GaN, Fe_Ga–Be_Ga pair, charge -1, spin 5/2, about C1 symmetry, nucleus: Ga with 4 N at 1.95 Å, 3.17 Å from the atom with the most spin / r2SCAN on HSE06 geometries / ⁶⁹Ga quadrupole coupling constant: 2.65 MHz / site spin magnetisation (Voronoi-cell integration): 0.010 electrons